DFT results

Pt3Sc [P63/mmc] was studied in r2SCAN, where its volume-normalized absorption cross section of a small nanosphere in water (400–700 nm) equals 8.5 μm²/μm³ and its volume-normalized absorption cross section of a small nanosphere in water (700–1350 nm) equals 5.7 μm²/μm³.
Within r2SCAN, YNa3F8 [Immm] is found to have a shortest Y–F bond length of 2.26 Å and a shortest Na–F bond length of 2.36 Å.
Rh5CoS8 [F-43m] was studied in r2SCAN, where its magnetization M equals 0.0 μB/atom.
Within r²SCAN+rVV10, B4P2Br4 [P21/c] is found to have a B 2p PDOS per atom integrated over occupied states of 2.3, a P 3p PDOS per atom integrated over occupied states of 2.9, a Br 4p PDOS per atom integrated over occupied states of 5.2 and a band center ε_4p − E_VBM of occupied Br states of -2.13 eV.
Within HSE06, SrBeUN3 [P21/m] is found to have a theoretical direct gap E_g^dir of 2.76 eV.
Sc6GeP2Te3 [C2/m] was studied in r2SCAN, where its imaginary part of the dielectric constant due to interband transitions at 3 eV equals 9.9 and its imaginary part of the dielectric constant due to interband transitions at 5 eV equals 8.8.
Within r2SCAN, Rh2MgSrGe2 [P4mm] (remark: metallic, and in good metals electrons carry most of the heat) is found to have a bulk modulus divided by modulus of rigidity of 1.83, a speed of sound (longitudinal) of 4.30 km s⁻¹, a shear sound velocity of 2.42 km s⁻¹, an average sound speed v_avg of 2.69 km s⁻¹, a θ_Debye of 292 K and a κ_min of 0.68 W m-1 K-1.
brownmillerite In2Sr2O5 [Ima2] was studied in r2SCAN, where its energy offset between the first and second valence bands equals 0.68 eV.
HfAg2As2O6 [C2/m] was studied in r2SCAN, where its mean Ag Bader volume equals 23.9 Å^3, its mean Hf Bader volume equals 10.0 Å^3, its mean As Bader volume equals 13.2 Å^3 and its mean O Bader volume equals 15.8 Å^3.
Ni2KS3 [R-3m] was studied in r2SCAN, where its electron DOS effective mass equals 1.2 m_0, its N_c at room temperature equals 3.2e+19 cm^-3, its spacing of the two lowest CBs equals 0.47 eV, its hole effective mass equals 5.6 m_0, its DOS effective mass m*_DOS (holes) equals 15 m_0 and its valence band effective density of states N_v at room temperature equals 1.5e+21 cm^-3.
Within r²SCAN shifted to the HSE06 gap, half-Heusler PbPtZr is found to have a RI (long-wavelength limit) of 4.09, an ε_∞ of 16.7, a refractive index n (λ = 589 nm) of 5.72, an E_onset (direct absorption, α = 1/μm) of 2.05 eV, a theoretical offset of the absorption onset above the band gap of 0.95 eV and an E_onset (direct absorption, α = 10/μm) of 2.20 eV.
La2Ru [P42/mnm] was studied in r2SCAN, where its average interband dielectric loss factor ε″ over the 800–2500 nm band equals 39.